At the DFT-PBEsol level, BaBiAsO6 (space group P312) shows a minimum optical phonon frequency ω_min at the Γ point (imaginary modes negative) of 89.28 cm-1, an average high-frequency dielectric constant of 4.230 and an isotropically averaged refractive index n(λ → ∞) of 2.057.
At the SevenNet-l3i5 (machine-learned potential) level, SrCrO2 (space group P4/mmm) ((100)-plane biaxial strain: -1%) shows an E(ε) − E(0) of 1.773 meV/atom and an average in-plane stress (σxx + σyy)/2 (tensile > 0) of -2.005 GPa.
At the PET-OMAD-S (machine-learned potential) level, ordered Sn1.5Si1.5Pb (space group P3m1) shows an atomic volume of 30 A^3/atom.
According to DFT-r2SCAN, triclinic cupric tungstate (under 6 GPa pressure) (remark: doubtful: the cell's symmetry or starting geometry may have kept it from a lower structure) has a mean density of states in a window of roughly ±0.4 eV centred on EF of 0.564 states/eV per atom.
At the HSEsol level, LiNbIrAl (space group P-42m) ((100)-plane biaxial strain: +0.8%) shows an atomic volume of 14 A^3/atom.
According to SOGGA, BaCaPt (space group P4/nmm) has an atomic volume of 30 A^3/atom.
At the TPSS level, Sc4IrCo (space group P4/mmm) shows a spin polarization near the Fermi level of 11.59 % and a largest local magnetic moment (spin contribution) of 0.885 Bohr magnetons.
At the GAM level, MgPb5Se2Te4 (space group P3m1) shows a hole effective mass (harmonic mean over directions) of 0.532 m₀, a single-crystal elastic constant C11 of 31.44 GPa, a single-crystal elastic constant C12 of 34.59 GPa, a single-crystal elastic constant C13 of 12.28 GPa and a single-crystal elastic constant C33 of 21.65 GPa.